{"compound": "α-cristobalite SiO2(101) surface with 4.9 single silanol groups/nm²", "system": "reaction O-Ta(NMe2)4* + H2O2 → O-Ta(NMe2)3(OOH)* + HNMe2 (co-reactant's ligand exchange; following O-H* + Ta(NMe2)5 → O-Ta(NMe2)4* + HNMe2; the grafted Ta is bonded to one O of the surface), A_cell = 1.63 nm²", "method": "transition-state theory on HSE06-D3(BJ)//r²SCAN+rVV10 with a ωB97M-V cluster correction", "remark": "r2SCAN+rVV10 missed its lab check on barriers; a lower path may exist", "log10 of the rate of crossing the barrier in s⁻¹ (from the gas at 1 Torr, per free site, 100 °C)": 5.0, "log10 of the rate of crossing the barrier in s⁻¹ (from the gas at 1 Torr, per free site, 200 °C)": 4.2, "log10 of the rate of crossing the barrier in s⁻¹ (from the gas at 1 Torr, per free site, 300 °C)": 3.7, "log10 of the rate of crossing the barrier in s⁻¹ (from the gas at 1 Torr, per free site, 400 °C)": 3.4, "log10 of the rate constant of crossing the barrier in s⁻¹ (from the adsorbed state, 100 °C)": 7.9, "log10 of the rate constant of crossing the barrier in s⁻¹ (from the adsorbed state, 200 °C)": 8.9}